An atomically thin sheet of Bi2Sc3InSb2Te12 was studied in DFT (PBE) (remark: doubtful), where its electron affinity equals 5.14 eV. Within PBE+D4, ordered AlP0.4As0.6 (11-20) (space group R3m) (6.0 Å thick layer) is found to have an electron affinity of 5.00 eV. KCaCO3F (11-20) (space group P-6m2) (10.3 Å thick layer) was studied in HSE06@PBE, where its electron affinity equals 1.43 eV. Within DFT (PBE), InTaS2Se2 (001) (space group P21/c) (12.7 Å thick layer) is found to have an electron affinity of 5.53 eV. Within r2SCAN meta-GGA, TiRuO4 (010) (space group Cmmm) (6.6 Å thick layer) is found to have an electron affinity of 5.71 eV. HfTe2 (001) (space group Fd-3m) (5.6 Å thick layer) was studied in DFT (PBEsol), where its electron affinity equals 4.74 eV. Within TPSS, In3PAs2 (110) (space group C2221) (5.7 Å thick layer) is found to have an electron affinity of 3.42 eV. The (110) surface of zinc-blende MgSe (space group F-43m) (12.6 Å film) was studied in r2SCAN meta-GGA, where its electron affinity equals 3.13 eV. Within HSE06@PBE, an atomically thin sheet of CaH4CdO4 (space group P2/m) (N = 3 layers) is found to have an electron affinity of 1.55 eV. An atomically thin sheet of ordered MoSe1.75S0.25 (space group R3m) (N = 2 layers) was studied in DFT-LDA (remark: doubtful), where its electron affinity equals 4.29 eV. ordered MgS0.2Se0.6Te0.2 (100) (space group Imm2) (6.4 Å thick layer) was studied in DFT (PBE), where its electron affinity equals 3.35 eV. The (10-10) surface of CdS (space group P63/mmc) (13.2 Å film) was studied in DFT (PBEsol), where its electron affinity equals 5.15 eV. Experimentally, CdS (P63mc) has an electron affinity of 4.5 eV. Ga2O3 (11-20) (space group R-3) (10.2 Å thick layer) was studied in r2SCAN+D4 (remark: doubtful: the cell isn't fully relaxed), where its electron affinity equals 5.21 eV. Experiment gives Ga2O3 (β) an electron affinity of 4 eV (bulk). A sheet of As4Se3S3 was studied in HSE06 hybrid DFT (remark: doubtful), where its electron affinity equals 3.53 eV. Sr2TiSnO6 (100) (space group I4/m) (11.1 Å thick layer) was studied in DFT-LDA, where its electron affinity equals 3.92 eV. An atomically thin sheet of ordered InSe0.5S0.5 (space group R3m) (N = 2 layers) was studied in r2SCAN+D3(BJ) (remark: doubtful), where its electron affinity equals 4.69 eV.